Within PBEsol, orthorhombic PtRu6Nb5 (Immm) is found to have a Debye temperature Θ_D from the average sound velocity of 365.9 K.
A (10-10) slab of hexagonal PtPdGe (P63mc) (film 3.5 angstroms in thickness) was studied in PBEsol, where its DOS within ~0.2 eV of E_F equals 0.360 states/eV per atom.
Within r2SCAN, monoclinic ordered Mg0.5Zn0.5S0.25Te0.75 (Pm) is found to have a unit-cell parameter a of 7.015 angstrom, a cell length b of 4.310 angstrom and a c lattice constant of 7.523 angstrom.
Within vdW-DF-cx, a (001) slab of orthorhombic HfIn2O5 (Cmcm) (film 16.1 angstroms in thickness) is found to have an electron affinity χ of 3.95 eV.